First-principles data

Task: estimate the r2SCAN with HSE06 band edges result for NiGe on top of GaN(10-10) (remark: this method failed its lab check).
Answer: electron barrier 1.05 eV and hole barrier 2.10 eV

Q: What does r2SCAN with HSE06 band edges give for VRh on top of diamond(111) (remark: this method failed its lab check)?
A: The electron barrier is 3.88 eV and the hole barrier is 1.42 eV.

Q: What does r2SCAN+rVV10 with HSE06 band edges give for PtSe2(0001) [P-3m1]/AlSb(110) [F-43m] (remark: this method failed a lab check: a barrier's change between two metals on one substrate)?
A: The electron barrier is 1.05 eV and the hole barrier is 0.50 eV.

Q: What does r2SCAN with HSE06 band edges give for Pd on top of ZnSe(001) (remark: this method failed a lab check: a barrier's change between two contacts on one III–V crystal; this method failed a lab check: a barrier's change between two nitrides or other such compounds on Si or Ge)?
A: The electron barrier is 1.20 eV and the hole barrier is 1.09 eV.
Experimentally, Pd on ZnSe has a Schottky barrier for electrons of 1.3 eV (film, MBE layer, MSM photodetector contact).

Task: estimate the r2SCAN with HSE06 band edges result for Er on top of 3C-SiC(001) (remark: this method failed its lab check; 4f levels left out).
Answer: electron barrier 0.37 eV and hole barrier 1.85 eV
As measured, Er on SiC (6H) has a Schottky barrier for electrons of 1.2 eV (single crystal, (0001) face, 298 K, n-type, Si-face, XPS).

Task: estimate the r2SCAN+rVV10 with HSE06 band edges result for Fm-3m YSb(100) on P63/mmc WSe2(0001) (remark: this method failed a lab check: a barrier's change between two metals on one substrate).
Answer: electron barrier 0.30 eV and hole barrier 1.11 eV

Task: estimate the r2SCAN+rVV10 with HSE06 band edges result for monolayer PdS2 on Co(0001) (remark: the sheet didn't stay whole; this method failed a lab check: a barrier's change between two contacts, against spectra).
Answer: electron barrier 0.707 eV and hole barrier 1.53 eV

Q: What does r2SCAN+rVV10 with HSE06 band edges give for NbN(100) [Fm-3m]/YInO3(10-10) [P63cm] (remark: this method failed a lab check: a barrier's change between two metals on one substrate)?
A: The electron barrier is 0.38 eV and the hole barrier is 3.19 eV.